crystal	system	functional	remark	Si-H bond length in the transition state (breaking bond) [Å]	ν_imag of the transition state (magnitude, slab frozen) [cm⁻¹]	Bader charge on the adsorbate in the transition state (net) [e]	ZPE(TS) − ZPE(reactant state) [eV]
elementary step SiH4* → SiH3* + H* on F-covered Ru(0001) with 11.8 preadsorbed F atoms per nm²	1.02 nm² cell	rev-vdW-DF2	the barrier may be too high, as the path starts above the reactants' lowest state; the layer rearranges into a higher form than its reference, and a lower one may exist; a lower path, on which other bonds change too, may exist; the barrier may be too low, as DFT didn't follow the whole path	2.08	300	0.31	-0.07
surface reaction cyclo[CH(SiH3)CHCHCHCH]* -> cyclo[CH(SiH2)CHCHCHCH]* + H* on mixed Ni–Si-terminated NiSi(010) (cell setting with b < a < c)	-	rev-vdW-DF2	-	2.17	449	-1.22	-0.05
the reaction SiH3N(CH3)2* → SiH2N(CH3)2* + H* on Si-terminated tetragonal MoSi2(112) precovered with 4.0 N(CH3)2 per nm²	1.24 nm² cell	rev-vdW-DF2	the surface itself rearranges	1.82	333	-0.30	-0.04
SiH2Cl2* → SiHCl2* + H* step on CsCl-type RuSi(110) with Ru/Si termination and a PF3 precoverage of 3.1 nm⁻²	0.97 nm² cell	rev-vdW-DF2	-	3.15	442	-0.25	-0.06